Si(111), with one H on each top Si atom, then modified (added H: 5.2 per nm²), recoil ejection of SiH3 from the surface, COM kick to SiH3 along the outward normal, 1 Si-Si bond to slab, group's Si at depth 0.55 Å from topmost atom, A_cell = 1.15 nm², T = 0 K / r2SCAN molecular dynamics (remark: this method missed its lab check on differences between elements' cohesive energies; the threshold for a recoil of one of its atoms alone could be quite different) / threshold recoil energy 3.79 eV / ratio of the threshold recoil energy to the frozen-atom removal energy 1.30